Calculated properties

VCo (Pm-3m) / r2SCAN / heat of formation: -0.16 eV/atom
MnPrO<sub>4</sub> (#141) / r2SCAN / heat of formation: -2.58 eV/atom
FeCoB (Fmmm) / r2SCAN / heat of formation: -0.21 eV/atom
KCr<sub>3</sub>S<sub>2</sub>O<sub>14</sub>H<sub>6</sub> (#166) / r²SCAN+U / heat of formation: -1.76 eV/atom